First-principles data

Formula & Symmetry & System & Method & Remark & Theoretical band gap [eV] & measured \\
\hline
tetragonal MgLaYO$_4$ & I4mm & - & r2SCAN & - & 3.25 & - \\
AlB3N2As2 & Imm2 & - & r²SCAN+D3(BJ) & - & 0.32 & - \\
rhombohedral ordered Mg$_{0.5}$Zn$_{0.5}$O & R$\bar{3}$m & -3% uniaxial strain along [0001], other dimensions held & GLLB-SC & - & 5.18 & Mg0.5Zn0.5O (alloy): band gap 4.5 eV (film, metastable solid solution) \\
Ge5Sn & I-4m2 & -0.75% uniaxial strain along [001] & PBEsol & - & 0.00 & - \\
monoclinic CoPdNi$_2$Ge$_4$ & Pm & on the lattice of PtPdNi2Ge4 & PBE & - & 0.00 & - \\
CuScO2 & R3m & on the lattice of CuGaO2 & HSE06 & - & 1.13 & unstrained CuScO2 (phase not stated): band gap 3.5 eV \\
monoclinic ordered CdS$_{0.8}$Se$_{0.2}$ & Cm & - & PBEsol & - & 0.84 & - \\
AgCu4Al5 & C2/m & +1.2% uniaxial strain along [010] & PBEsol & - & 0.00 & - \\
cristobalite-type BPO4 & I-4 & - & HSE06 & - & 9.23 & - \\
GeSi3 & P-6m2 & - & HSE06 & - & 0.94 & - \\
tetragonal TiSnSe$_4$ & I$\bar{4}$m2 & - & PBE0 & doubtful: the step to a band edge, which was taken from another method's bands, may not hold here & 1.46 & - \\
SnGeSb2Te5 & Cm & -1% uniaxial strain along [001] & HSE03 & - & 0.00 & - \\
monoclinic CuZr$_2$ & C2/m & -2.4% biaxial strain in the (010) plane & PBEsol & - & 0.00 & unstrained CuZr2 (I4/mmm): band gap 0 eV (a metal, no gap) \\
SnSO$_4$ & - & sheet, -1% biaxial strain in its plane & HSE06@PBE & - & 5.48 & - \\
CuFeV2O7 & C2 & +0.8% biaxial strain in the (010) plane & PBEsol & - & 0.00 & - \\
NbS$_2$ & - & sheet, -3% biaxial strain in its plane & PBEsol & - & 0.00 & - \\
Ta2NbCN2 & Imm2 & - & vdW-DF-C09 & - & 0.00 & - \\
monoclinic SnZrGe$_2$Si$_2$N$_8$ & Pm & -3% biaxial strain in the (010) plane & r²SCANh & - & 3.05 & - \\
hexagonal ZrReS$_2$Te$_2$ & P$\bar{6}$m2 & - & PBE & - & 0.00 & - \\
SnPtS$_2$Se$_2$ & - & sheet & PBEsol & - & 0.72 & - \\
monoclinic ordered Hf$_{0.5}$Zr$_{0.5}$Br$_2$Cl$_2$ & P2 & - & PBE0 & - & 4.80 & - \\
PbSi4CGe4 & Imm2 & - & r2SCAN & - & 0.00 & - \\
trigonal ordered W$_{0.25}$Mo$_{0.75}$S$_{0.75}$Se$_{1.25}$ & P3m1 & -1.2% biaxial strain in the (0001) plane & GFN1-xTB (tight binding) & doubtful: it relaxed to a cell whose proportions differ from the given one's by over 8% & 0.46 & - \\
Ti$_2$W$_2$MoS$_{10}$ & - & sheet & r2SCAN & doubtful: the gap is so narrow that the bands may be crossed or inverted & 0.13 & - \\